RS-DDH run on Al₅NP₄ (I4̄), neutral vacancy on the P sublattice, 30-atom supercell finished: computed widest band gap in the vicinity of the Fermi level = 0.873 eV, computed electronic gap between occupied and empty levels = 0.632 eV, cell spin magnetic moment = 1 μB, largest on-site spin moment = 0.069 μB
N12 run on ordered Ba₂HgAs₀.₅P₁.₅ (P1) (remark: doubtful: it includes the strain energy of another functional's geometry) finished: formation energy per atom = -0.73 eV atom⁻¹
AM05 run on ordered In₀.₂₅Ga₀.₇₅P₀.₇₅As₀.₂₅ (Amm2), neutral P antisite on the In site, relative to the pure elements, supercell of 32 atoms (remark: doubtful: it includes the strain energy of another functional's geometry) finished: formation energy = 2.17 eV
DFT (PBEsol) run on Fe₃PtNi₄ (Pmmm) finished: lattice parameter a = 2.556 Å, unit-cell parameter b = 5.042 Å, c = 7.103 Å
DFT (r2SCAN) run on ordered InP₀.₁₂₅As₀.₇₅Sb₀.₁₂₅ (Pmm2), neutral interstitial F atom, relative to the pure elements, supercell of 32 atoms finished: formation energy = -2.32 eV
r2SCAN+SOC run on Ti₄MoC₄ (I4/m) finished: volume per atom = 11.2 Å³ per atom
PET-OMat-S (machine-learned potential) run on Ca₂RhIn₈ (P4/mmm), neutral vacancy on the In sublattice (site 1 of 3), relative to the pure elements, supercell of 33 atoms finished: formation energy = 0.70 eV
optB88-vdW run on TlHClBr(010) slab (Cm), 12.5 Å thick layer finished: computed band gap Eg = 3.42 eV